{"compound": "Hg3RuO2F6", "space_group": "P-3m1", "method": "r2SCAN+rVV10", "energy above hull [meV/atom]": 104, "cohesive energy [eV/atom]": 3.11, "density [g/cm³]": 7.05, "formation energy with spin-orbit coupling [eV/atom]": -1.437}